DFT results

1. wurtzite AlN with Sc on 16.7% of the cation sites, (0001) film at +1% biaxial strain, one quasi-random Al40Sc8N48 cell: PBEsol (remark: the same calculation in r2SCAN+rVV10 missed its lab check) high-frequency dielectric constant perpendicular to the c axis 5.01, extraordinary component of the high-frequency dielectric tensor, E ∥ c 5.28
2. rock-salt Al0.75Sc0.25N doped with 33.3 at.% Ga (cation basis), fully relaxed, single Al20Ga16Sc12N48 SQS: HSE06 on r2SCAN+rVV10 geometries (remark: the same calculation in r2SCAN+rVV10 missed its lab check) energy above the wurtzite phase 343.1 meV per formula unit
3. V_O + N near the interface of a-HfO2 on a-In2O3, distance from interface 1 into the amorphous HfO2: 5.4 Å: HSE06 (remark: one site in one model; a metastable level; this method missed its lab check) E(0/-1) − E_V, with E_V of amorphous In2O3 1.20 eV
4. monoclinic gallia, native O interstitial next to a native O interstitial, charge -1, spin 1/2, about Ci symmetry, nucleus: Ga with 4 O at 1.84 to 1.88 Å, 2.48 Å from the atom with the most spin, mean of 2 alike: HSE06 (remark: this charge is never the stable one) e²qQ/h for ⁶⁹Ga -14.2 MHz, quadrupolar asymmetry parameter η_Q 0.84, ∫(ρ↑ − ρ↓) dV over the atom's Voronoi cell 0.000 electrons, s contribution to the site's PAW-sphere spin magnetisation -0.001 electrons, site-projected net spin of p character (PAW sphere) -0.001 electrons, integrated d spin density inside the atomic PAW sphere 0.001 electrons